SnGe2Si3C6 (space group P-62m); LDA; orientationally averaged effective hole mass (harmonic average) 0.512 m0; maximum zone-centre vibrational frequency of the computational cell 1034 cm-1
BaSrZrSnO6 (space group I4/mmm); GGA-PBEsol (remark: doubtful); orientationally averaged effective hole mass (harmonic average) 1.283 m0
2H-SnS2 (space group P-3m1), nanosheet, 1L; r²SCAN+D3(BJ); orientationally averaged effective hole mass (harmonic average) 0.453 m0
H4MgCdO4 (space group C2/m); PBE+D3(BJ) (remark: doubtful); orientationally averaged effective hole mass (harmonic average) 1.207 m0